DFT results

a-SiO2 slab with 4.1 surface OH per nm², reaction O-[C4H12NSi]* + Ru(acac)3 → O-Ru(acac)2* + [C4H12NSi]acac (Ru(acac)3 = tris(acetylacetonato)ruthenium) at a full inhibitor layer of bis(dimethylamino)dimethylsilane (bound by SiMe2(NMe2)2 + H* → SiC4H12N* + C2H7N; 2.1 per nm²), less one molecule per cell,, 1.45 nm² periodic slab model
functional: HSE06-D3(BJ)//r²SCAN+rVV10
remark: not checked against measurements; one patch of a glass that a learned potential made; the reference layer relaxed to a lower form; the slab has a lower form
TS energy relative to separated reactants: 2.41 eV
reaction barrier from the adsorbed state: 3.74 eV
reaction energy from the separated reactants to the adsorbed products: 1.28 eV
energy of the separated products relative to the separated reactants: 1.64 eV